Calculated properties

formula & symmetry & theory & remark & energy of formation [eV/atom] & measured \\
\hline
Cd4Cl3FAt4 & No. 121 & DFT (LDA) & - & -0.83 & - \\
Zn2HgBiI3 & Pm & PET-OMAD-S (machine-learned potential) & doubtful: it relaxed to a cell whose proportions differ from the given one's by over 8% & -0.33 & - \\
Cd2AlNO2 & No. 36 & DFT (LDA) & doubtful: it includes the strain energy of another functional's geometry & -1.47 & - \\
rhombohedral MoS2 & - & r2SCAN+rVV10 & - & -1.07 & MoS2 (P63/mmc): formation enthalpy -65.8 kcal/mol (298 K, crystalline, fluorine bomb calorimetry) \\
SrCa2In3Bi6 & No. 12 & DFT (r2SCAN) & - & -0.45 & - \\
rutile-type MgH2 & - & DFT (LDA) & - & -0.30 & formation enthalpy -74.6 kJ/mol, or -0.258 eV/atom \\
LiAg2Sc3O6 & No. 12 & DFT (r2SCAN) & - & -2.68 & - \\
WAl3 & No. 25 & hybrid DFT (HSE06) & doubtful: it includes the strain energy of another functional's geometry & -0.11 & - \\
Pb3HgS2Se2 & R3m & SevenNet-0 (machine-learned potential) & - & -0.40 & - \\
BaMg2CdGa & I4mm & r2SCAN+D3(BJ)-ATM & - & -0.30 & - \\
α-PbO2-type GeO2 & Pbcn & hybrid DFT (HSE06) & - & -1.66 & GeO2 (phase not stated): formation enthalpy -580 kJ/mol (298 K) \\
Ta3W6NbMo2 & No. 71 & WC & doubtful: it includes the strain energy of another functional's geometry & -0.10 & - \\